First-principles data

We ran r2SCAN+rVV10 on ScGeSbSe$_{4}$ (No. 160) and found that its mean atomic volume is 25.0 Å³/atom.
We ran MACE-MPA-0+D3(BJ) (machine-learned potential) on rhombohedral SiSbTe3 (R-3, no. 148) and found that its mean atomic volume is 31.0 Å³/atom.
When PdB (P4/nmm) is calculated with PET-OMAD-S (machine-learned potential), the mean atomic volume is 10.9 Å³/atom.
We ran MACE-MPA-0 (machine-learned potential) on CuHf$_{4}$GeN$_{2}$ (No. 187) and found that its mean atomic volume is 15.2 Å³/atom.